DFT results

Task: estimate the DFT-PBEsol result for the band of the bend of OH bonded to two Hf (the 2nd highest in wavenumber of 3 such; one mode per cell) at the reacting site after the step N-H* + HfCl4 → N-HfCl3* + HCl on aminated m-HfO2(001) carrying 3.8 μ2-NH2 and 3.8 μ2-OH per nm² (lateral cell size 1.1 nm²) (remark: not checked against measurements; the product may have lower forms).
Answer: infrared intensity I⊥ (per cell, field perpendicular to the surface plane) 0.2 km/mol

Task: estimate the DFT-PBEsol result for the band of the S-H stretch of hydrogen-bonded SH2 bonded to Zn (the higher in wavenumber of 2 such; one mode per cell) on cubic (zinc-blende) ZnS(110) with H2S adsorbed two-thirds molecularly and one-third dissociatively as SH and H, at one molecule per surface Zn site (lateral cell size 1.2 nm²) (remark: not checked against measurements).
Answer: infrared intensity I⊥ (per cell, field perpendicular to the surface plane) 38 km/mol

Q: What does r2SCAN+rVV10 give for the band of the rock of CH3 bonded to N (the 2nd highest in wavenumber of 3 such; 3 modes per cell) at the reacting site after the step Ge-O-H* + Hf(NMe2)4 → Ge-O-Hf(NMe2)3* + HNMe2 (earlier: GeCl4 binds at O-H and loses Cl as HCl, then H2O replaces the grafted group's Cl with OH, releasing HCl (three times)) on hydroxylated (101) face of α-cristobalite SiO2 with 4.9 OH nm⁻² present as single silanols (lateral cell size 1.6 nm²) (remark: not checked against measurements; the product may have lower forms)?
A: The infrared intensity I⊥ (per cell, field perpendicular to the surface plane) is 10 km/mol.

Q: What does rev-vdW-DF2 give for the band of the umbrella of CH3 bonded to O (one mode per cell) at the reacting site before the step OMe* → O* + CH3* (earlier: OMe is adsorbed alone) on clean Rh(111) surface (lateral cell size 1.0 nm²) (remark: not checked against measurements)?
A: The infrared intensity I⊥ (per cell, field perpendicular to the surface plane) is 0.1 km/mol.

Task: estimate the r2SCAN+rVV10 result for the band of the antisymmetric N-H stretch of hydrogen-bonded NH2 bonded to Ru and Si (one mode per cell) at the reacting site after the step Ru(dmbd)(CO)3 → Ru(dmbd)(CO)2* + CO (dmbd = 2,3-dimethylbutadiene) on β-Si3N4(0001) with 6.0 NH2 and 6.0 NH per nm² (1.5 nm² cell) (remark: not checked against measurements; the product may have lower forms).
Answer: infrared intensity I⊥ (per cell, field perpendicular to the surface plane) 0.0 km/mol

Q: What does rev-vdW-DF2 give for the band of the rock of CH3 bonded to C (mixed with the rock of CH2 bonded to C and N; the lower in wavenumber of 2 such; one mode per cell) at the reacting site after the step O-H* + Hf(NEtMe)4 → O-Hf(NEtMe)3* + HNEtMe on Ge(100)-(2×1) surface made up of H–Ge–Ge–OH dimers with all OH groups on one side of the row (lateral cell size 1.3 nm²) (remark: not checked against measurements; the product may have lower forms)?
A: The infrared intensity I⊥ (per cell, field perpendicular to the surface plane) is 0.0 km/mol.

Task: estimate the DFT-PBEsol result for the band of the Ge-Si stretch of SiH2 bonded to Cl and Ge (one mode per cell) at the reacting site after the step SiH2Cl2(g) → SiH2Cl* + Cl* (at two bonded surface atoms (bare Ge and bare Ge)) on Si(110) surface with all other sites capped by H (lateral cell size 1.3 nm²) (remark: not checked against measurements; the product may have lower forms; less sure, as it couples to atoms that were held).
Answer: infrared intensity I⊥ (per cell, field perpendicular to the surface plane) 0.0 km/mol

Q: What does rev-vdW-DF2 give for the band of the bend of OH bonded to three La (mixed with the antisymmetric La-O stretch of O bonded to Hf and three La; skeletal bend at La bonded to eight O; the 4th highest in wavenumber of 4 such; one mode per cell) at the reacting site before the step O-H* + O-HfCl3* → (O)2HfCl2* + HCl (earlier: HfCl4 binds at O-H and loses Cl as HCl) on (0001)-oriented hexagonal La2O3 with a hydroxylated surface (OH coverage: 10.0 nm⁻²) (lateral cell size 1.2 nm²) (remark: not checked against measurements; one of several forms of this termination; less sure, as it couples to atoms that were held)?
A: The infrared intensity I⊥ (per cell, field perpendicular to the surface plane) is 0.4 km/mol.

Task: estimate the rev-vdW-DF2 result for the band of the rock of CH3 bonded to Mo and Si (the 3rd highest in wavenumber of 3 such; one mode per cell) at the reacting site before the step Cl* + SiMe3* → SiMe3Cl (earlier: SiMe3Cl dissociates at its bond to Cl) on bare Mo(110) (1.1 nm² cell) (remark: not checked against measurements).
Answer: infrared intensity I⊥ (per cell, field perpendicular to the surface plane) 0.0 km/mol

Q: What does r2SCAN+rVV10 give for the band of the O-H stretch of hydrogen-bonded OH bonded to two Al and Zn (the lower in wavenumber of 2 such; one mode per cell) at the reacting site after the step O-SiMe3* + ZnEt2 → O-ZnEt* + SiMe3Et (earlier: SiMe3(NMe2) binds at O-H and loses NMe2 as HNMe2) on hydroxylated α-Al2O3(0001), with 15.3 bridging OH per nm² (1.4 nm² cell) (remark: not checked against measurements; the product may have lower forms)?
A: The infrared intensity I⊥ (per cell, field perpendicular to the surface plane) is 1.4 km/mol.

Q: What does DFT-PBEsol give for the band of the skeletal bend at Si bonded to Cl, two O and Si (mixed with the symmetric Si-Cl stretch of Cl bonded to Si; one mode per cell) at the reacting site after the step O-Si(SiCl3)Cl2* + H2O → O-Si(SiCl3)Cl(OH)* + HCl (earlier: Si2Cl6 binds at O-H and loses Cl as HCl; SiCl3 = trichlorosilyl) on amorphous InGaZnO4 with 6.9 OH/nm² (lateral cell size 1.2 nm²) (remark: not checked against measurements; one small patch, and a learned potential made the glass; another conformer than in r2SCAN+rVV10; the product may have lower forms; rough, from few k-points)?
A: The IR intensity per cell summed over both in-plane directions is 99 km/mol.

Q: What does r2SCAN+rVV10 give for the band of the rock of CH3 bonded to two Ru (the higher in wavenumber of 2 such; one mode per cell) at the reacting site after the step AlMe3 → AlMe2* + Me* on bare Ru(0001) (1.0 nm² cell) (remark: not checked against measurements; the product may have lower forms)?
A: The infrared intensity I⊥ (per cell, field perpendicular to the surface plane) is 0.2 km/mol.

Task: estimate the r2SCAN+rVV10 result for the band of the symmetric C-H stretch of CH3 bonded to C (one mode per cell) at the reacting site after the step EtSH → SEt* + H* (EtSH dissociates at a bond to H) on clean Cu(111) surface (lateral cell size 0.9 nm²) (remark: not checked against measurements; the product may have lower forms).
Answer: infrared intensity I⊥ (per cell, field perpendicular to the surface plane) 0.1 km/mol

Q: What does r2SCAN+rVV10 give for the band of the umbrella of CH3 bonded to Si (2 modes per cell) at the reacting site after the step SiMe3* → SiMe2* + Me* (earlier: SiMe3(NMe2) dissociates at its bond to NMe2) on clean Ir(111) surface (lateral cell size 1.0 nm²) (remark: not checked against measurements; the product may have lower forms)?
A: The infrared intensity I⊥ (per cell, field perpendicular to the surface plane) is 7.7 km/mol.

Task: estimate the DFT-PBEsol result for the band of the bend of OH bonded to three Y (the higher in wavenumber of 2 such; one mode per cell) at the reacting site after the step O-H* + MoO2Cl2 → O-MoO2Cl* + HCl on hydroxylated bixbyite-type Y2O3(111) (3.1 bridging OH nm⁻²) (lateral cell size 1.9 nm²) (remark: not checked against measurements; the product may have lower forms; rough, from few k-points).
Answer: IR intensity per cell summed over both in-plane directions 89 km/mol

Task: estimate the r2SCAN+rVV10 result for the band of the O-H stretch of weakly hydrogen-bonded OH bonded to three In (one mode per cell) at the reacting site after the step O-H* + HfCl4 → O-HfCl3* + HCl on hydroxylated bixbyite In2O3(111), with 3.4 bridging OH per nm² (1.8 nm² cell) (remark: not checked against measurements; the product may have lower forms).
Answer: infrared intensity I⊥ (per cell, field perpendicular to the surface plane) 87 km/mol

Task: estimate the DFT-PBEsol result for the band of the Ge-H stretch of GeH bonded to three Si (one mode per cell) at the reacting site after the step O-H* + SiMe3(NMe2) → O-SiMe3* + HNMe2 on Si0.5Ge0.5(100), with OH on each dimer's Si and H on its Ge, on alternate sides of the row (1.2 nm² cell) (remark: not checked against measurements; one random arrangement of the alloy; the product may have lower forms).
Answer: infrared intensity I⊥ (per cell, field perpendicular to the surface plane) 15 km/mol